DFT results

At the r2SCAN+rVV10 level, BaIn6Br8 (P-3) shows a nearest neighbours (In–Br) of 2.95 Å and a nearest neighbours (Ba–Br) of 3.24 Å. At the r2SCAN level, Pd$_3$NiCa$_2$ (R-3m, no. 166) shows a nearest neighbours (Ni–Pd) of 2.61 Å and a nearest neighbours (Ca–Pd) of 3.02 Å. According to r2SCAN, CaLaAl2 (Amm2) has a nearest neighbours (Al–Al) of 2.67 Å, a nearest neighbours (Ca–Al) of 3.30 Å and a nearest neighbours (La–Al) of 3.30 Å. At the r2SCAN level, AlZn$_2$Sr$_4$Si$_5$ (P-6m2, no. 187) shows a nearest neighbours (Al–Si) of 2.44 Å, a nearest neighbours (Si–Si) of 2.44 Å, a nearest neighbours (Zn–Si) of 2.44 Å, a nearest neighbours (Sr–Si) of 3.31 Å and a nearest neighbours (Sr–Zn) of 3.32 Å. At the r2SCAN+rVV10 level, PaNd$_2$Cs$_2$S$_6$ (C2/m, no. 12) shows a nearest neighbours (Pa–S) of 2.74 Å, a nearest neighbours (Nd–S) of 2.85 Å and a nearest neighbours (Cs–S) of 3.51 Å. At the r2SCAN level, Zr$_5$Sc$_5$As$_6$ (Amm2, no. 38) shows a nearest neighbours (Sc–As) of 2.69 Å, a nearest neighbours (Zr–As) of 2.72 Å and a nearest neighbours (Zr–Zr) of 2.79 Å. At the r2SCAN+rVV10 level, Cd$_3$K$_2$Br$_8$ (C2/m, no. 12) shows a nearest neighbours (Cd–Br) of 2.73 Å and a nearest neighbours (K–Br) of 3.20 Å. According to r2SCAN+U, CaNiVO$_9$P$_2$ (Pnma, no. 62) has a nearest neighbours (P–O) of 1.51 Å, a nearest neighbours (V–O) of 1.68 Å, a nearest neighbours (Ni–O) of 2.02 Å and a nearest neighbours (Ca–O) of 2.30 Å. At the r2SCAN level, Ba2PoO5 (C2/c) shows a nearest neighbours (Po–O) of 2.01 Å and a nearest neighbours (Ba–O) of 2.63 Å. At the r2SCAN level, SnPd$_6$Mg (P4/mmm, no. 123) shows a nearest neighbours (Pd–Pd) of 2.79 Å, a nearest neighbours (Mg–Pd) of 2.80 Å and a nearest neighbours (Pd–Sn) of 2.80 Å. At the r2SCAN level, Cu$_2$SO$_4$ (C2/c, no. 15) shows a nearest neighbours (S–O) of 1.49 Å and a nearest neighbours (Cu–O) of 1.91 Å. At the r2SCAN level, CuSrBaO$_4$ (I4mm, no. 107) shows a nearest neighbours (Cu–O) of 1.89 Å, a nearest neighbours (Sr–O) of 2.57 Å and a nearest neighbours (Ba–O) of 2.59 Å. According to r2SCAN, ZrMgSc$_2$C (P4/mmm, no. 123) has a nearest neighbours (Sc–C) of 2.29 Å, a nearest neighbours (Zr–C) of 2.32 Å and a nearest neighbours (Mg–Zr) of 3.24 Å. According to r2SCAN, Ni$_4$Sr$_3$Sb$_4$ (I-43m, no. 217) has a nearest neighbours (Ni–Sb) of 2.52 Å and a nearest neighbours (Sr–Sb) of 3.25 Å. According to r2SCAN+rVV10, NaRbCsI$_3$ (P2$_1$/m, no. 11) has a nearest neighbours (Na–I) of 3.10 Å, a nearest neighbours (Rb–I) of 3.63 Å and a nearest neighbours (Cs–I) of 3.83 Å. According to r2SCAN, Ag$_2$MgSr (P6$_3$/mmc, no. 194) has a nearest neighbours (Mg–Ag) of 2.80 Å and a nearest neighbours (Sr–Ag) of 3.23 Å. According to r2SCAN+rVV10, SnCrSe$_3$ (R-3, no. 148) has a nearest neighbours (Sn–Se) of 2.57 Å and a nearest neighbours (Cr–Se) of 2.58 Å. At the r2SCAN level, Ni$_2$BaSb$_2$ (P2$_1$/m, no. 11) shows a nearest neighbours (Ni–Sb) of 2.57 Å and a nearest neighbours (Ba–Ni) of 3.29 Å. According to r2SCAN, Zn$_3$Ag$_8$Ba$_3$ (Immm, no. 71) has a nearest neighbours (Ag–Zn) of 2.65 Å and a nearest neighbours (Ba–Ag) of 3.32 Å. At the r2SCAN level, GaNiCo$_2$Sc$_4$ (R-3m, no. 166) shows a nearest neighbours (Sc–Ni) of 2.71 Å, a nearest neighbours (Sc–Co) of 2.74 Å and a nearest neighbours (Sc–Ga) of 2.81 Å. According to r2SCAN, MoNbSi (P-62m, no. 189) has a nearest neighbours (Mo–Si) of 2.45 Å and a nearest neighbours (Nb–Si) of 2.69 Å. According to r2SCAN, K$_2$RbAsO$_4$ (I-42m, no. 121) has a nearest neighbours (As–O) of 1.70 Å, a nearest neighbours (K–O) of 2.60 Å and a nearest neighbours (Rb–O) of 3.09 Å. At the r2SCAN level, Ti$_6$ON$_2$ (P-31m, no. 162) shows a nearest neighbours (Ti–N) of 2.09 Å and a nearest neighbours (Ti–O) of 2.12 Å. According to r2SCAN, Y$_6$C$_2$PS$_3$ (C2/m, no. 12) has a nearest neighbours (Y–C) of 2.55 Å, a nearest neighbours (Y–P) of 2.73 Å and a nearest neighbours (Y–S) of 2.73 Å. According to r2SCAN, Sr2Ni3PdSb4 (P-4m2) has a nearest neighbours (Ni–Sb) of 2.55 Å, a nearest neighbours (Pd–Sb) of 2.66 Å and a nearest neighbours (Sr–Ni) of 3.39 Å. At the r2SCAN+rVV10 level, AlTl$_2$NaBr$_6$ (P-3m1, no. 164) shows a nearest neighbours (Al–Br) of 2.51 Å, a nearest neighbours (Na–Br) of 2.86 Å and a nearest neighbours (Tl–Br) of 3.33 Å. According to r2SCAN+U+rVV10, VHg$_3$O$_2$F$_6$ (C2/m, no. 12) has a nearest neighbours (V–F) of 1.85 Å and a nearest neighbours (Hg–O) of 2.01 Å. At the r2SCAN level, W$_2$Y$_4$Si$_3$C$_3$ (C2/c, no. 15) shows a nearest neighbours (W–C) of 2.12 Å, a nearest neighbours (Si–Si) of 2.41 Å and a nearest neighbours (Y–C) of 2.45 Å. According to r2SCAN, Zr4AuZn3 (Pmm2) has a nearest neighbours (Zn–Zn) of 2.59 Å, a nearest neighbours (Au–Zn) of 2.64 Å, a nearest neighbours (Zr–Zn) of 2.85 Å and a nearest neighbours (Zr–Au) of 2.88 Å. According to r2SCAN+U, NaMgCrCl6 (P-31c) has a nearest neighbours (Cr–Cl) of 2.37 Å, a nearest neighbours (Mg–Cl) of 2.49 Å and a nearest neighbours (Na–Cl) of 2.82 Å. According to r2SCAN, Zn$_2$Ag$_8$Cu (C2/m, no. 12) has a nearest neighbours (Ag–Zn) of 2.76 Å and a nearest neighbours (Cu–Ag) of 2.76 Å. At the r2SCAN level, Nb3PdAu (I4mm) shows a nearest neighbours (Nb–Pd) of 2.76 Å, a nearest neighbours (Nb–Au) of 2.83 Å and a nearest neighbours (Nb–Nb) of 2.83 Å.